Computed values

## K4AlGe (P4/nmm)
DFT (r2SCAN) results
computed bandgap: 0.00 eV